formula  space group  functional  result
HfTi2Ni2Pd2As4  Pm  DFT (r2SCAN)  minimum nickel–arsenic bond distance d_min 2.31 Å; minimum palladium–arsenic bond distance d_min 2.50 Å; minimum titanium–arsenic bond distance d_min 2.55 Å; minimum hafnium–arsenic bond distance d_min 2.72 Å
AgCd2PaO6  C2/m  DFT (r2SCAN)  minimum silver–oxygen bond distance d_min 2.00 Å; minimum protactinium–oxygen bond distance d_min 2.00 Å; minimum cadmium–oxygen bond distance d_min 2.13 Å
Hf2Mn17  P1  DFT (r2SCAN)  distance between nearest manganese atoms 2.43 Å; minimum hafnium–manganese bond distance d_min 3.00 Å
Y4CAsSe2  P2/m  DFT (r2SCAN)  minimum yttrium–carbon bond distance d_min 2.57 Å; minimum yttrium–arsenic bond distance d_min 2.79 Å; minimum yttrium–selenium bond distance d_min 2.86 Å
Mn2Pd3CuIn2  R3m  DFT (r2SCAN)  minimum manganese–copper bond distance d_min 2.69 Å; minimum palladium–indium bond distance d_min 2.72 Å; minimum copper–indium bond distance d_min 2.73 Å; minimum manganese–palladium bond distance d_min 2.73 Å
NiH3IO6·6H2O  Pc  r2SCAN+rVV10  minimum hydrogen–oxygen bond distance d_min 0.98 Å; minimum iodine–oxygen bond distance d_min 1.81 Å; minimum nickel–oxygen bond distance d_min 2.01 Å
CaTa2Rh3  P4/mmm  DFT (r2SCAN)  minimum tantalum–rhodium bond distance d_min 2.62 Å; distance between nearest calcium atoms 3.16 Å
Bi2AuSe2  P21/m  r2SCAN+rVV10  minimum bismuth–gold bond distance d_min 2.78 Å; minimum bismuth–selenium bond distance d_min 2.83 Å
NbVW  Imma  DFT (r2SCAN)  distance between nearest vanadium atoms 2.56 Å; minimum vanadium–tungsten bond distance d_min 2.58 Å; minimum niobium–tungsten bond distance d_min 3.02 Å
Ta2NbW3  Cmmm  DFT (r2SCAN)  minimum niobium–tungsten bond distance d_min 2.79 Å; minimum tantalum–tungsten bond distance d_min 2.79 Å
Zr2TiNb  P4/mmm  DFT (r2SCAN)  minimum zirconium–niobium bond distance d_min 3.00 Å; minimum zirconium–titanium bond distance d_min 3.01 Å
Ba8SrSb6  R-3  r2SCAN+rVV10  minimum barium–antimony bond distance d_min 3.43 Å; minimum strontium–antimony bond distance d_min 3.67 Å
Sc4MgPdAl2  R-3m  DFT (r2SCAN)  minimum scandium–palladium bond distance d_min 2.77 Å; minimum scandium–aluminum bond distance d_min 2.87 Å; minimum scandium–magnesium bond distance d_min 3.02 Å
Rb2Au2NpTe4  C2/m  r2SCAN+rVV10  minimum gold–tellurium bond distance d_min 2.69 Å; minimum neptunium–tellurium bond distance d_min 3.12 Å; minimum rubidium–tellurium bond distance d_min 3.68 Å
NaFe2Mo2O8(OH)·H2O  Cm  r2SCAN+U  minimum oxygen–hydrogen bond distance d_min 0.98 Å; minimum molybdenum–oxygen bond distance d_min 1.73 Å; minimum iron–oxygen bond distance d_min 2.05 Å; minimum sodium–oxygen bond distance d_min 2.45 Å
ordered NiSn0.5Ge0.5  Pbcm  DFT (r2SCAN)  minimum nickel–germanium bond distance d_min 2.39 Å; minimum nickel–tin bond distance d_min 2.61 Å
Y2Ag3AuAl4  P-4m2  DFT (r2SCAN)  minimum silver–aluminum bond distance d_min 2.48 Å; minimum gold–aluminum bond distance d_min 2.57 Å; minimum yttrium–silver bond distance d_min 3.27 Å
NbVTe4  P2/m  r2SCAN+rVV10  minimum vanadium–tellurium bond distance d_min 2.69 Å; minimum niobium–tellurium bond distance d_min 2.77 Å
SrScAs  P4/nmm  r2SCAN+rVV10  minimum scandium–arsenic bond distance d_min 2.79 Å; minimum strontium–arsenic bond distance d_min 3.27 Å
Hf4PtZn3  Pmm2  DFT (r2SCAN)  distance between nearest zinc atoms 2.58 Å; minimum platinum–zinc bond distance d_min 2.65 Å; minimum hafnium–platinum bond distance d_min 2.75 Å; minimum hafnium–zinc bond distance d_min 2.76 Å
MgHf3Rh4  R-3m  DFT (r2SCAN)  minimum hafnium–rhodium bond distance d_min 2.71 Å; minimum magnesium–rhodium bond distance d_min 2.82 Å
Bi3InS6  R3m  r2SCAN+rVV10  minimum indium–sulfur bond distance d_min 2.56 Å; minimum bismuth–sulfur bond distance d_min 2.71 Å
LaZn11Ge  C2/m  DFT (r2SCAN)  distance between nearest zinc atoms 2.50 Å; minimum zinc–germanium bond distance d_min 2.65 Å; minimum lanthanum–zinc bond distance d_min 3.20 Å
SrCu7O12  Im-3  DFT (r2SCAN)  minimum copper–oxygen bond distance d_min 1.85 Å; minimum strontium–oxygen bond distance d_min 2.62 Å